- wurtzite GaN (P63mc), Mn on Ga's site next to interstitial N, charge -1, spin 2, about Cs symmetry, nucleus: Ga with 4 N at 1.92 to 1.96 Å, 3.19 Å from the atom with the most spin, mean of 2 alike: DD-PBE0 on HSE06 geometries ⁶⁹Ga quadrupole coupling constant -13.4 MHz, Voronoi spin population of the atom 0.007 electrons